According to r²SCAN, Pt4Cu5Al3 in P3m1 has an E_f of -0.50 eV per atom. At the RPA@r²SCAN level, CaTeSe2 in P4mm (remark: doubtful: it includes the strain energy of another functional's geometry) shows an E_f of -0.88 eV per atom. Experimentally, SrI2 (Pbca) has a formation enthalpy of -135.5 kcal/mol (298 K). At the SevenNet-l3i5 (machine-learned potential) level, SrI2 (strontium iodide) in P63/mmc shows an E_f of -1.62 eV per atom. At the RPA@r²SCAN level, CsRbOsO4 in I-4 (remark: doubtful: it includes the strain energy of another functional's geometry) shows an E_f of -1.44 eV per atom.